Simulation summary

| crystal | space group | theory | crystal density [g/cm^3] | energy relative to competing phases [meV/atom] | DOS at the Fermi level [per eV per atom] |
|---|---|---|---|---|---|
| orthorhombic Ag₃NdPd₂ | Imm2, #44 | r²SCAN | 9.96 | -1 | 0.29 |